Computed values

* B1 Li1 O2 (space group Iba2, orthorhombic), NSP calculation: r²SCAN+rVV10 ΔE_f -2.55 eV/atom [experiment: B1 Li1 O2 (P21/c): formation enthalpy -1032.2 kJ/mol (298.15 K)]
* LiCrSe2 (space group P63/mmc): DFT-r2SCAN calculated E_g (direct) 1.50 eV
* Al2 Co2 Th1 (space group I4/mmm, tetragonal): DFT-r2SCAN total magnetic moment per atom 0.00 Bohr magnetons per atom
* Li1 Ni7 (space group Fm-3m, cubic): DFT-r2SCAN V/N 10.5 Å3/atom
* Cu1 N2 U1 (space group R-3m, rhombohedral): DFT-r2SCAN total magnetic moment per atom 0.00 Bohr magnetons per atom
* Cs1 K1 Rb1 Sb1 (space group F-43m, cubic): r²SCAN+rVV10 ΔE_f -0.58 eV/atom
* Br1 Cl2 Cr1 Cs1 (space group I4/mcm, tetragonal): r²SCAN+U+rVV10 calculated E_g (direct) 0.34 eV
* Be2 Nb1 Ni4 Si2 (space group I4/mmm, tetragonal): DFT-r2SCAN occupied Ni d-state mismatch relative to palladium 0.37 eV
* V2CH (space group P3m1): DFT-r2SCAN crystal density 5.49 g/cm³, formation energy with respect to competing phases -37 meV atom⁻¹, cohesive energy per atom 5.35 eV/atom, N(E_F) 0.45 per eV per atom
* NaSrBO3 (space group P21/c): diffusion Monte Carlo on cohesion (with LDA's fixed nodes) atomisation energy per atom calculated with diffusion QMC 5.60 eV/atom
* Cs1 F2 N3 P2 (space group Pmn21, orthorhombic): DFT-HSE06 calculated energy band gap 5.03 eV
* Na2ZrS3 (space group C2/m): r²SCAN+D3 calculated energy band gap 2.12 eV
* YbFe4Al8 (space group I4/mmm): DFT-r2SCAN largest atomic magnetic moment 2.04 μB, μ_0M 0.46 T, magnitude of the spin polarisation P at the Fermi energy 44 %, FM stabilisation energy against the most favourable competing order 17 meV per magnetic atom
* Ca1 Ge1 Mg1 (space group Pnma, orthorhombic): DFT-r2SCAN total magnetic moment per atom 0.00 Bohr magnetons per atom
* BeB2N2 (space group P3m1): DFT-r2SCAN total magnetic moment per atom 0.00 Bohr magnetons per atom
* Al2 Gd1 Ni3 (space group P6/mmm, hexagonal): DFT-r2SCAN ΔE_f -0.56 eV/atom
* Ag2 Al3 Ir1 Lu3 (space group P-62m, hexagonal): DFT-r2SCAN total magnetic moment per atom 0.00 Bohr magnetons per atom
* Cd1 Pb1 Yb2 (space group Fm-3m, cubic): DFT-r2SCAN G-modulus 23.9 GPa, E 61 GPa
* B1 Cl1 O3 Si1 (space group P-1, triclinic): DFT-r2SCAN high-frequency dielectric constant ε_∞ 2.26
* Cs1 F6 Pa1 (space group R-3, rhombohedral): DFT-PBEsol total magnetic moment per atom 0.00 Bohr magnetons per atom
* Na2Fe2OSe2 (space group I4/mmm): DFT-HSE06 calculated E_g (direct) 2.79 eV
* B1 Li1 Si1 (space group F-43m, cubic): DFT-HSE06 calculated E_g (direct) 2.86 eV, crystal density 2.31 g/cm³
* Br2 Cs2 I5 Tl3 (space group Pmmm, orthorhombic): DFT-HSE06 calculated E_g (direct) 1.86 eV
* Cl6 Fe1 Nb1 (space group C2, monoclinic), element: Nb: PBEsol+U+V mean Hubbard parameter U from linear-response calculations 2.97 eV, mean linear-response V (metal–ligand) 0.29 eV, PBEsol+U+V d-orbital weight at the VBM 63 %